First-principles data

PBEsol run on rhombohedral Y2IrNi3 [R-3m] (remark: without LO-TO splitting) finished: highest Γ-point phonon frequency = 267 cm^-1